C49 zirconium disilicide, under biaxial strain of +1% in the (010) plane | GGA-PBEsol | density of states within about 0.2 eV of the Fermi level: 0.232 states/eV per atom | energy relative to the unstrained cell: 3.054 meV/atom | mean in-plane stress, positive in tension: 2.959 GPa
Ag₄CuPd₅ in P4/mmm, no. 123 | SG4 (remark: doubtful: it includes the strain energy of another functional's geometry) | formation energy: -0.03 eV per atom
AlAg₃Co₄ in Cm, no. 8 | EAM (force field) | volume: 14.1 Å³ per atom
Ir₄NbMg₃ in I4₁/amd, no. 141 | HSE (remark: doubtful: it includes the strain energy of another functional's geometry) | formation energy: -0.63 eV per atom